Calculated properties

Cs2PtI6 in Fm-3m (+1.5% biaxial strain in the (111) plane) was studied in mBJ (remark: doubtful), where its hole effective mass (harmonic mean over directions) equals 1.214 m_e.
Within HSE06, RhCoW2 in P1 (P1-type order, 50% pairs of dissimilar atoms) is found to have an average DOS within approximately ±0.4 eV of the Fermi level of 0.622 states/eV per atom.
Within LDA, VZr2Si2 in P4/mbm (remark: doubtful: it includes the strain energy of another functional's geometry) is found to have a ΔEf of -0.81 eV/atom.
AISe in P42/m (ε_[100] = -0.5%, uniaxial) was studied in HSE06, where its electron band mass equals 0.42 m_e.
Within M06-SX, C16H10HgN4O2 in P-1 (2 GPa) is found to have a theoretical band gap Eg of 2.75 eV.
Al2InAsSb2 in Cm was studied in r2SCAN, where its electron band mass equals 0.09 m_e.
Within HSE06, CdCaOS in P63mc (ε_[0001] = +1.5%, uniaxial) is found to have a unit-cell parameter a of 3.834 Å, a c lattice constant of 12.49 Å, a ρ of 4.187 g/cc, an avg. NN distance rNN of 2.291 Å, a shortest Ca–neighbor distance in the first coordination shell of 2.340 Å and a longest Ca bond length in the first coordination shell of 2.340 Å.
Ge2H4O2SSe in Pc (at 1 GPa) was studied in optB88-vdW, where its electron band mass equals 0.67 m_e.
OsS2Cl12 in C2/m was studied in rVV10, where its Hill-averaged shear modulus GH equals 4.08 GPa, its VRH Young's modulus equals 10.87 GPa and its Hill-averaged Poisson ratio equals 0.333.
Within TM, cerium fluorosulfide in P63/mmc is found to have a magnetic moment per atom of 0.33 μ_B/atom.
Within r2SCAN, PtTaTe4 in P2/m is found to have an average DOS within approximately ±0.2 eV of the Fermi level of 0.559 states/eV per atom.
Within OFR2, Hg5Cu4Mn in P4/mmm is found to have an average DOS within approximately ±0.2 eV of the Fermi level of 0.324 states/eV per atom, a spin polarisation of the electronic states near the Fermi level of -14.59 % and a maximum atom-resolved spin moment of 3.999 μB.